DFT results

* Ti₂In₃ in P4/m: r2SCAN calculated electronic band gap 0.00 eV